crystal	space group	system	method	N(E) within ~0.4 eV of EF [states/eV per atom]
V2Al	I4/mmm	Va_V (q = 0) center, 27-atom cell	r2SCAN meta-GGA	0.869